DFT results

| crystal | case | theory | remark | result |
|---|---|---|---|---|
| hydroxylated (010) surface of β-Ga2O3 with OH densities of 5.8 nm⁻² (terminal) and 5.8 nm⁻² (bridging) | C atom (in C11H25HfN3; bonded to 3 H and N; C-N 1.45 Å; one of 5 alike) of reacted HfCp(NMe2)3 (turned into C11H25HfN3 (with H2 from the slab, on O)), at a coverage of 0.73/nm² | PBEsol ΔSCF on r²SCAN+rVV10 geometries | its lab check passed, but had no case like this; other products may be lower | C 1s binding energy (referenced to the vacuum level of the adsorbate-free surface, calibrated to one measured line) 290.88 eV |
| pristine β-Si3N4(0001) | C atom (bonded to 3 H and C; C-C 1.54 Å; one of 3 alike) of intact adsorbed W(NtBu)2(NMe2)2, at a coverage of 0.67/nm² | PBEsol ΔSCF on r²SCAN+rVV10 geometries | its lab check passed, but had no case like this; the surface is metastable, as it has a lower form; partly dissociated, with a bond stretched by over 18% | C 1s binding energy (referenced to the vacuum level of the adsorbate-free surface, calibrated to one measured line) 290.99 eV |
| hydroxylated α-cristobalite SiO2(101) (single silanols, 4.9 OH/nm²) | C atom (in CH3Cl3W; bonded to 3 H and W) of the adsorbed product of the step O-WCl4* + AlMe3 → O-WMeCl3* + AlMe2Cl (earlier: WCl5 binds at O-H and loses Cl as HCl), at a coverage of 0.61/nm² | r²SCAN ΔSCF on r²SCAN+rVV10 geometries | its lab check passed, but had no case like this; the product may have lower forms | C 1s binding energy (referenced to the vacuum level of the adsorbate-free surface, calibrated to one measured line) 289.52 eV |
| bare (111)-oriented copper surface | C atom (in a molecule with no bond to the surface; bonded to 2 H, C and Si) of intact adsorbed Si(nPr)Cl3, at a coverage of 1.14/nm² | PBEsol ΔSCF on r²SCAN+rVV10 geometries | its lab check passed, but had no case like this; at best metastable, as a reacted form is lower | C 1s core-level binding energy (CLBE, Fermi-level reference, aligned to one measured peak) 284.53 eV |
| pristine monoclinic HfO2(001) | C atom (bonded to 2 H, O and C; one of 4 alike) of intact adsorbed Si(OEt)4, at a coverage of 0.95/nm² | HSE06 ΔSCF on r²SCAN+rVV10 geometries | its lab check passed, but had no case like this; the surface is metastable, as it has a lower form; partly dissociated, with a bond stretched by over 18%; at best metastable, as a reacted form is lower | C 1s binding energy (referenced to the vacuum level of the adsorbate-free surface, calibrated to one measured line) 292.01 eV |
| amorphous Al2O3 surface at a coverage of 7.2 OH per nm² | C atom (bonded to 3 H and C; one of 3 alike) of intact adsorbed (3-aminopropyl)triethoxysilane, at a coverage of 0.45/nm² | HSE06 ΔSCF on r²SCAN+rVV10 geometries | its lab check passed, but had no case like this; one small patch, and a learned potential made the glass; the surface is metastable, as it has a lower form | C 1s binding energy (referenced to the vacuum level of the adsorbate-free surface, calibrated to one measured line) 290.37 eV |
| ZrO2(-111) (monoclinic, hydroxylated, bridging OH at 4.5 nm⁻²) | C atom (bonded to 2 H, C and P) of intact adsorbed BuPO3H2, at a coverage of 0.75/nm² | r²SCAN ΔSCF on r²SCAN+rVV10 geometries | its lab check passed, but had no case like this; at best metastable, as a reacted form is lower | C 1s binding energy (referenced to the vacuum level of the adsorbate-free surface, calibrated to one measured line) 290.00 eV |
| amorphous Ta2O5 surface at a coverage of 4.7 OH per nm² | C atom (in CH3AlCl; bonded to 3 H and Al) of the adsorbed product of the step O-H* + AlMe2Cl → O-AlMeCl* + CH4, at a coverage of 0.79/nm² | PBEsol ΔSCF on r²SCAN+rVV10 geometries | its lab check passed, but had no case like this; one small patch, and a learned potential made the glass; the surface is metastable, as it has a lower form; the product may have lower forms | C 1s binding energy (referenced to the vacuum level of the adsorbate-free surface, calibrated to one measured line) 287.68 eV |
| bare TiN(100) | C atom (in C2H5; bonded to 2 H and C, and to Ti of the surface; one of 2 alike) of the adsorbed product of the step ZnEt* → Zn* + Et* (earlier: ZnEt2 dissociates at its bond to Et), coverage 0.86 per nm² | r²SCAN ΔSCF on r²SCAN+rVV10 geometries | its lab check passed, but had no case like this; the product may have lower forms | C 1s core-level binding energy (CLBE, Fermi-level reference, aligned to one measured peak) 283.32 eV |
| bare diamond(100), with symmetric dimers (2×1) | surface C atom (bonded to 3 C, and to C of the adsorbate; 0.1 Å above the adsorbate-free surface's top heavy atom) beside reacted Hf(NMe2)4 (split into C8H23HfN4 (on C) and H (on C)), at a coverage of 0.99/nm² | r²SCAN ΔSCF on r²SCAN+rVV10 geometries | its lab check passed, but had no case like this; other products may be lower | C 1s binding energy (referenced to the vacuum level of the adsorbate-free surface, calibrated to one measured line) 290.73 eV; ΔEB(C 1s) relative to the substrate line -0.22 eV; initial-state contribution to the C 1s core-level shift relative to the substrate peak -0.23 eV; final-state contribution to the C 1s core-level shift relative to the substrate peak 0.01 eV |
| (2×2)-O/Ru(0001) (0.25 ML, hcp hollow) | C atom (bonded to 3 H and C; C-C 1.53 Å) of intact adsorbed ZnEt2, at a coverage of 0.57/nm² | PBEsol ΔSCF on r²SCAN+rVV10 geometries | its lab check passed, but had no case like this; at best metastable, as a reacted form is lower | C 1s core-level binding energy (CLBE, Fermi-level reference, aligned to one measured peak) 284.08 eV |
| hydroxylated hexagonal La2O3(0001), with 10.0 OH per nm² | C atom (in C4H12N2Zr; bonded to 3 H and N; one of 4 alike) of the adsorbed product of the step O-H* + O-Zr(NMe2)3* → (O)2Zr(NMe2)2* + HNMe2 (earlier: Zr(NMe2)4 binds at O-H and loses NMe2 as HNMe2), coverage 0.83 per nm² | HSE06 ΔSCF on r²SCAN+rVV10 geometries | its lab check passed, but had no case like this; one of several forms of this termination; the surface is metastable, as it has a lower form; the product may have lower forms; a little less sure, as it converged slowly | C 1s binding energy (referenced to the vacuum level of the adsorbate-free surface, calibrated to one measured line) 289.18 eV |
| bare (110)-oriented molybdenum surface | C atom (in C8H20N2Si; bonded to H, N and C, and to 3 Mo of the surface) of reacted SiH2(NEt2)2 (split into C8H21N2Si (on Mo) and H (on Mo)), at a coverage of 0.65/nm² | r²SCAN ΔSCF on r²SCAN+rVV10 geometries | its lab check passed, but had no case like this; other products may be lower | C 1s core-level binding energy (CLBE, Fermi-level reference, aligned to one measured peak) 285.22 eV |
| clean (010)-oriented NiSi surface (Pnma convention, b shorter than a and c) | C atom (bonded to H and 2 C, and to Si of the surface; one of 2 alike) of intact adsorbed CoCp(CO)2, at a coverage of 0.89/nm² | RPBE ΔSCF on r²SCAN+rVV10 geometries | its lab check passed, but had no case like this; the thin slab distorts; the surface is metastable, as it has a lower form; partly dissociated, with a bond stretched by over 18% | C 1s core-level binding energy (CLBE, Fermi-level reference, aligned to one measured peak) 283.87 eV |
| clean, distorted cubic TaN(100) surface | C atom (bonded to 3 H and Ga) of intact adsorbed GaMe3, at a coverage of 0.65/nm² | r²SCAN ΔSCF on r²SCAN+rVV10 geometries | its lab check passed, but had no case like this; the thin slab distorts; the surface is metastable, as it has a lower form; the slab is probably too thin, so it may be 0.4 eV off | C 1s core-level binding energy (CLBE, Fermi-level reference, aligned to one measured peak) 284.58 eV |
| bare Ta(110) | C atom (in C3H9Si; bonded to 3 H and Si, and to Ta of the surface; one of 2 alike) of the adsorbed product of the step SiHMe3 → SiMe3* + H*, coverage 0.81 per nm² | RPBE ΔSCF on r²SCAN+rVV10 geometries | its lab check passed, but had no case like this; the product may have lower forms | C 1s core-level binding energy (CLBE, Fermi-level reference, aligned to one measured peak) 283.94 eV |
| bare Ti(0001) | C atom (in C4MoO4; bonded to O and Mo, and to 3 Ti of the surface; one of 3 alike) of reacted Mo(CO)6 (split into C4MoO4 (on Ti), C (on Ti), O (on Ti) and CO (on Ti)), coverage 0.84 per nm² | RPBE ΔSCF on r²SCAN+rVV10 geometries | its lab check passed, but had no case like this; other products may be lower | C 1s core-level binding energy (CLBE, Fermi-level reference, aligned to one measured peak) 284.04 eV |
| Si(100)-(2×1) with the dangling bond of every dimer atom saturated by one Cl | C atom (in CH3Zn; bonded to 3 H and Zn) of reacted ZnMe2 (split into CH3ClZn (with Cl from the slab, with no bond to the surface) and CH3 (on Si)), at a coverage of 0.85/nm² | PBEsol ΔSCF on r²SCAN+rVV10 geometries | its lab check passed, but had no case like this; other products may be lower | C 1s binding energy (referenced to the vacuum level of the adsorbate-free surface, calibrated to one measured line) 289.25 eV |
| ZnO(10-10) (wurtzite, clean surface) | C atom (in C2H6N; bonded to 3 H and N; one of 2 alike) of the adsorbed product of the step SiH(NMe2)3 → SiH(NMe2)2* + NMe2*, at a coverage of 0.75/nm² | r²SCAN ΔSCF on r²SCAN+rVV10 geometries | its lab check passed, but had no case like this; the product may have lower forms | C 1s binding energy (referenced to the vacuum level of the adsorbate-free surface, calibrated to one measured line) 290.14 eV |
| bare (0001)-oriented cobalt surface | C atom (bonded to H, 2 C and Co; one of 2 alike) of intact adsorbed CoCp2, at a coverage of 1.19/nm² | RPBE ΔSCF on r²SCAN+rVV10 geometries | its lab check passed, but had no case like this; partly dissociated, with a bond stretched by over 18%; at best metastable, as a reacted form is lower | C 1s core-level binding energy (CLBE, Fermi-level reference, aligned to one measured peak) 284.05 eV |
| bare zinc-blende ZnS(110) | C atom (bonded to 3 H and C; one of 2 alike) of intact adsorbed acetylacetone (enol), at a coverage of 0.82/nm² | HSE06 ΔSCF on r²SCAN+rVV10 geometries | its lab check passed, but had no case like this | C 1s binding energy (referenced to the vacuum level of the adsorbate-free surface, calibrated to one measured line) 291.22 eV |
| AlN(0001), with NH2 on three in four of the top Al atoms and NH3 on the rest | C atom (bonded to 2 H, C and Al; one of 3 alike) of intact adsorbed AlEt3, coverage 1.00 per nm² | r²SCAN ΔSCF on r²SCAN+rVV10 geometries | its lab check passed, but had no case like this; the slab has an unscreened polarization field; the slab's own field lowers the top's lines by roughly 0.55 eV against the substrate's | C 1s binding energy (referenced to the vacuum level of the adsorbate-free surface, calibrated to one measured line) 287.05 eV |
| Pt(111), with a quarter layer of O in fcc hollows (2×2) | C atom (in C5H4N; bonded to H and 2 C; 3.1 Å above the adsorbate-free surface's top heavy atom; one of 2 alike) of reacted pyridine (split into C5H4N (on O and Pt) and H (on Pt)), coverage 0.94 per nm² | RPBE ΔSCF on r²SCAN+rVV10 geometries | its lab check passed, but had no case like this; other products may be lower | C 1s core-level binding energy (CLBE, Fermi-level reference, aligned to one measured peak) 283.87 eV |
| bare GaAs(110) | C atom (bonded to 3 H and Ga; C-Ga 2.01 Å; one of 2 alike) of intact adsorbed GaMe3, coverage 0.74 per nm² | r²SCAN ΔSCF on r²SCAN+rVV10 geometries | its lab check passed, but had no case like this; at best metastable, as a reacted form is lower | C 1s binding energy (referenced to the vacuum level of the adsorbate-free surface, calibrated to one measured line) 288.13 eV |